Simulation summary

compound, symmetry, theory, mean electron effective mass [electron masses]
HfGe2SiO8, P2, DFT (PBE), 0.38